Calculated properties

Calculations on the reaction O-AlMe(OiPr)* + H2O + H2O → O-Al(OH)(OiPr)* + CH4 + H2O (co-reactant's ligand exchange; following O-H* + AlMe2(OiPr) → O-AlMe(OiPr)* + CH4; the grafted Al is bonded to one O and one OH of the surface) on alpha-cristobalite SiO2 (101) surface, single silanol coverage 4.9 /nm² (1.63 nm² surface cell) with HSE06-D3(BJ)//r2SCAN+rVV10 (remark: not checked against measurements) yield a pre-reaction co-adsorption energy of both molecules, negative for binding of -1.56 eV, a reaction energy ΔE, separated reactants → separated products of -1.30 eV, a reaction energy at the most stable site found, from separated reactants to separated products of -1.39 eV, an energy of reaction from isolated reactants to adsorbed products, before any product desorbs of -2.05 eV and a ΔE_des for release of both gas-phase products of 0.75 eV.

Calculations on the etch step (*Si)2(*SiH)Si(NH2) + H2O(g) + H2O(g) → (*Si)(*SiH)Si(NH2)(OH) + *SiH + H2O(g) (H2O breaking the Si-Si back bond, with a second H2O as the proton's relay) on Si(100)-(2×1) fully covered by NH2–Si–Si–H dimers, all oriented the same way within the row (1.18 nm² surface cell) with RPBE//r2SCAN+rVV10 (remark: not checked against measurements) yield an E_coads (both molecules before reaction, negative when bound) of -0.30 eV, an overall reaction energy (isolated reactants to isolated products) of 0.29 eV, a reaction energy from separated reactants to separated products at the most favorable site found of 0.15 eV, a ΔE_rxn from isolated reactants to adsorbed products (before desorption) of 0.21 eV and a desorption energy of the gas-phase product of 0.08 eV.